C3H11N6O3PS2 (#2) by r2SCAN+rVV10 -> first-neighbor distance r(H–N) 1.01 Å, first-neighbor distance r(C–O) 1.23 Å, first-neighbor distance r(P–N) 1.70 Å, first-neighbor distance r(P–S) 1.95 Å
CsCuScF6 (#74) by DFT-r2SCAN -> first-neighbor distance r(Cu–F) 1.88 Å, first-neighbor distance r(Sc–F) 2.00 Å, first-neighbor distance r(Cs–F) 3.18 Å
EuSc(BO3)2 (R-3) by DFT-r2SCAN -> first-neighbor distance r(B–O) 1.38 Å, first-neighbor distance r(Sc–O) 2.11 Å, first-neighbor distance r(Eu–O) 2.36 Å
ordered Ba0.375Sr0.625 (#65) by DFT-r2SCAN -> first-neighbor distance r(Ba–Sr) 4.24 Å, dNN(Sr–Sr) 4.26 Å
LaHfSn3 (#194) by DFT-r2SCAN -> first-neighbor distance r(Hf–Sn) 2.87 Å, first-neighbor distance r(La–Sn) 3.54 Å
Li2SrZrO4 (I-42m) by DFT-r2SCAN -> first-neighbor distance r(Zr–O) 1.98 Å, first-neighbor distance r(Li–O) 2.03 Å, first-neighbor distance r(Sr–O) 2.50 Å
BaVF7 (#11) by DFT-r2SCAN -> first-neighbor distance r(V–F) 1.78 Å, first-neighbor distance r(Ba–F) 2.68 Å
Ag3AuZn4 (#139) by DFT-r2SCAN -> first-neighbor distance r(Ag–Zn) 2.72 Å, first-neighbor distance r(Au–Zn) 2.72 Å
Zr8Rh3Cu (#123) by DFT-r2SCAN -> first-neighbor distance r(Zr–Rh) 2.84 Å, first-neighbor distance r(Zr–Cu) 2.88 Å
Na4CaP2 (#166) by DFT-r2SCAN -> first-neighbor distance r(Na–P) 2.77 Å, first-neighbor distance r(Na–Ca) 3.18 Å
FrH2I (Pmmn) by r2SCAN+rVV10 -> dNN(H–H) 0.75 Å, first-neighbor distance r(H–I) 3.12 Å, first-neighbor distance r(Fr–H) 3.32 Å
SrZn3Al (#107) by DFT-r2SCAN -> first-neighbor distance r(Zn–Al) 2.58 Å, dNN(Zn–Zn) 2.58 Å, first-neighbor distance r(Sr–Zn) 3.35 Å